formula & system & method & remark & gas-phase electronic contribution to the activation free energy at 25 °C [kJ mol⁻¹] & solvation contribution to the Gibbs free energy of activation (implicit solvent, 25 °C) [kJ mol⁻¹] & ZPE correction to the activation free energy at 25 °C [kJ mol⁻¹] & thermal enthalpy component of the free energy barrier at 25 °C [kJ mol⁻¹] & entropic contribution (−TΔS‡) to the Gibbs free energy of activation at 25 °C [kJ mol⁻¹] \\
\hline
combined attack of HF(aq) and H$_{3}$O⁺(aq) that cleaves the Si–N bond in silicon nitride modeled as the cluster Si(OH)$_{2}$F-NHSiH$_{3}$ & associative reaction path, 1 M etchant as a preformed complex, 3 added explicit waters & ωB97M-V/SMD//B3LYP-D4 & this method missed its lab check; ωB97M-V's Si-N barriers are far below those from measured etch rates & -49.1 & 18.1 & 13.7 & -0.3 & 55.3 \\
the aqueous oxidation of the Ge-H bond of GeF3-H by peracetic acid & 3 further explicit waters, etchant at 1 mol/L, multistep oxidation & ωB97M-V/SMD//B3LYP-D4 & this method missed its lab check; probably too high, as this functional overestimates saddles with a long O-O bond; ωB97M-V's barriers for Ge and SiGe are far above those from measured etch rates & 91.7 & -38.9 & 0.0 & -2.9 & 58.3 \\
aq. H$_{2}$O$_{2}$ oxidation of Ge(GeH$_{3}$)$_{2}$(OH)-SiH$_{3}$ (Ge-Si bond, SiGe cluster model) & 3 additional explicit water molecules, 1 M etchant, stepwise oxidation & ωB97M-V/SMD//B3LYP-D4 & this method missed its lab check; ωB97M-V's barriers for Ge and SiGe are far above those from measured etch rates & -34.3 & 71.6 & 3.2 & -0.7 & 55.7 \\
wet-etch step in which aqueous F⁻ breaks the Ge-O bond of the GeO$_{2}$ cluster model GeCl$_{2}$(OH)-OGeH$_{3}$ & 3 additional explicit H₂O, etchant at 1 mol L⁻¹, associative reaction path & ωB97M-V/SMD//B3LYP-D4 & this method missed its lab check & 116.2 & -71.8 & -10.6 & -5.6 & 11.7 \\